{"formula": "monoclinic Mg3Fe3O4(BO3)2", "sg": "P2/m", "xc": "DFT-r2SCAN", "D_calc [g/cm^3]": 4.06, "decomposition energy ΔE_d (compound minus competing phases) [meV/atom]": 30, "cohesion energy [eV per atom]": 5.70, "electronic DOS g(E_F) [per eV per atom]": 0.14}
{"formula": "KLa2FeO4", "sg": "P-3m1", "xc": "r²SCAN+U", "E_f [eV per atom]": -2.73}